DFT results

Task: estimate the DFT-r2SCAN result for Ni$_4$Ga$_3$Ge (No. 146).
Answer: density of states within about 0.2 eV of the Fermi energy 0.242 states/eV per atom

Q: What does BLYP give for AlBSb$_2$ (No. 160) (+0.75% biaxial strain in the (10-10) plane)?
A: The density of states within about 0.2 eV of the Fermi energy is 0.027 states/eV per atom.

Task: estimate the BEEF-vdW result for TiW$_2$Al$_5$ (No. 123) (+1% uniaxial strain along [110]).
Answer: density of states within about 0.2 eV of the Fermi energy 0.648 states/eV per atom, E$_{strained}$ − E$_{unstrained}$ 1.137 meV per atom and uniaxial stress (tension positive) 2.337 GPa

Task: estimate the DFT-PBEsol result for Ru$_4$NiAl$_5$ (No. 12) (-1.5% uniaxial strain along [010]).
Answer: density of states within about 0.2 eV of the Fermi energy 0.538 states/eV per atom, E$_{strained}$ − E$_{unstrained}$ 2.823 meV per atom and uniaxial stress (tension positive) -4.635 GPa

Q: What does DFT-r2SCAN give for Y$_3$Te$_2$S$_2$ (No. 12)?
A: The density of states within about 0.2 eV of the Fermi energy is 0.370 states/eV per atom.

Q: What does DFT-r2SCAN give for RhPtCuAl3 (Pmm2)?
A: The density of states within about 0.2 eV of the Fermi energy is 0.478 states/eV per atom.

Task: estimate the DFT-PBEsol result for Sc$_6$In$_2$N (No. 225) (+1.5% biaxial strain in the (111) plane).
Answer: density of states within about 0.2 eV of the Fermi energy 0.903 states/eV per atom, E$_{strained}$ − E$_{unstrained}$ 4.963 meV per atom and average in-plane stress (tensile positive) 2.683 GPa

Task: estimate the EV93 result for Gd$_2$BiO$_2$ (No. 139) (+4.5% shear strain between [001] and [100]).
Answer: density of states within about 0.2 eV of the Fermi energy 0.132 states/eV per atom, spin polarization P close to the Fermi level -8.14 % and highest spin moment of any atom 6.747 μ_B